DFT results

* a-InGaZnO₄ cooled at a rate of 270 × 10¹² K/s, In atom (bonded to 6 O; 3.82 Å from the defect) at an O vacancy holding one H (charge -1; as H on metal; the missing O was bonded to 2 In and 1 Ga; nearest metals In at 1.8 Å, Ga at 2.1 Å, In at 2.4 Å, In at 3.5 Å and Ga at 3.5 Å): r2SCAN meta-GGA (remark: such values missed their lab check, which had only other elements; a learned potential made the glass; it may ionize in a larger cell; metals trap two of the electrons, and in HSE06 such forms are almost never as stable as charge +1) ¹¹⁵In quadrupolar coupling constant C_Q 227 MHz, electric-field-gradient (EFG) asymmetry η 0.36